Ti2Rh (space group I4/mmm, no. 139) by r2SCAN => net magnetic moment μ 0.0 μB per atom
TaW3IrC4 (space group P63mc) by r2SCAN => net magnetic moment μ 0.0 μB per atom
Mg2SiO4 (space group I-42d) by r2SCAN => net magnetic moment μ 0.0 μB per atom
RbNaCu6S4 (space group P-1, no. 2) by r2SCAN => net magnetic moment μ 0.0 μB per atom
CsBi (space group P2_1/c, no. 14) by r²SCAN+rVV10 => net magnetic moment μ 0.0 μB per atom
Ra2ZnBi2 (space group Ibam, no. 72) by r²SCAN+rVV10 => net magnetic moment μ 0.0 μB per atom
La8Ru4I3 (space group R-3m) by r²SCAN+rVV10 => net magnetic moment μ 0.0 μB per atom
Ca3Pa2Si10 (space group R-3m, no. 166) by r2SCAN (remark: the magnetic order is undecided) => net magnetic moment μ 0.1 μB per atom
TbAu3Cd3 (space group Fmm2, no. 42) by r2SCAN (remark: 4f moments left out) => net magnetic moment μ 0.0 μB per atom
CaZnIn (space group P63/mmc) by r2SCAN => net magnetic moment μ 0.0 μB per atom
RbTl2Cr3Se6 (space group C2/m, no. 12) by r2SCAN => net magnetic moment μ 0.8 μB per atom
PbAc2MnO6 (space group P21/c) by HSE06 => net magnetic moment μ 0.0 μB per atom
Be2C (space group Fm-3m) by PBE => net magnetic moment μ 0.0 μB per atom
palladium monochloride (space group Cmcm, no. 63) by optB86b-vdW => net magnetic moment μ 0.0 μB per atom
BaNdRu2O6 (space group P4/mmm, no. 123) by PBE (remark: 4f moments left out) => net magnetic moment μ 0.0 μB per atom
zirconium monobromide (space group P3m1, no. 156) by r²SCAN+rVV10 (remark: the magnetic order is undecided) => net magnetic moment μ 0.0 μB per atom
cesium hexafluorotitanate (space group Fm-3m, no. 225) by HSE06 => net magnetic moment μ 0.0 μB per atom
LiZnBO3 (space group C222_1, no. 20) by r2SCAN => net magnetic moment μ 0.0 μB per atom
Sr2CoCrO5 (space group Pmc21) by r²SCAN+U => net magnetic moment μ 0.0 μB per atom
CdPoO3 (space group P2_13, no. 198) by r²SCAN+rVV10 => net magnetic moment μ 0.0 μB per atom
ordered AlAs0.5P0.5 (space group P-4m2, no. 115) by r2SCAN => net magnetic moment μ 0.0 μB per atom
Cr3Si-type Mo3Be by PBE => net magnetic moment μ 0.0 μB per atom
BaZnTl (space group P6_3/mmc, no. 194) by r2SCAN => net magnetic moment μ 0.2 μB per atom
Sr3GaP3 (space group Cmce, no. 64) by r²SCAN+rVV10 => net magnetic moment μ 0.0 μB per atom
K3MnInCl6 (space group R-3m, no. 166) by r²SCAN+U+rVV10 => net magnetic moment μ 0.0 μB per atom
CsCaP (space group P4/nmm, no. 129) by PBE => net magnetic moment μ 0.0 μB per atom
LiAsTeS (space group Pm, no. 6) by r²SCAN+D4 => net magnetic moment μ 0.0 μB per atom
Rb2SbF5 (space group Cmcm) by PBE => net magnetic moment μ 0.0 μB per atom
Li3CuO3 (space group P4_2/mnm, no. 136) by r²SCANh => net magnetic moment μ 0.0 μB per atom
NaCaAs (space group Pnma, no. 62) by r²SCAN+rVV10 => net magnetic moment μ 0.0 μB per atom
RbScInSe3 (space group C2/m, no. 12) by r²SCAN+rVV10 => net magnetic moment μ 0.0 μB per atom
SmInF6 (space group Imma, no. 74) by PBE (remark: 4f moments left out) => net magnetic moment μ 0.0 μB per atom